Simulation summary

- Ga2MgTe4(110) surface [No. 82]: r2SCAN+rVV10 (remark: may be polar) surface energy 0.57 J/m2
- InZr3N [No. 63]: r2SCAN net moment 0.00 μB/atom
- InPt8Ti8Si7 [No. 216]: PBEsol mean surface energy of the equilibrium shape 1.84 J/m², flatness of the equilibrium shape 1, elongation of the equilibrium shape 1, sphericity of the equilibrium shape 0.92, formation energy of a 5 nm particle -0.655 eV per atom
- CuMgBeInTe4 [I-4], (110) surface: r2SCAN+rVV10 semilocal ionisation energy 5.16 eV, semilocal electron affinity 3.83 eV